[rev-vdW-DF2] MoO₂(acac)2 on Mo(321) with 5.4 Si/nm² preadsorbed, 1.67 nm² cell, acac: acetylacetonate: shortest bond from adsorbate Mo to surface Si = 2.50 Å, shortest bond from adsorbate Mo to surface Mo = 2.97 Å, shortest bond from adsorbate O to surface Mo = 2.03 Å, longest C-C bond length within the adsorbate = 1.50 Å, longest Mo-O bond length within the adsorbate = 2.16 Å, longest C-O bond length within the adsorbate = 1.29 Å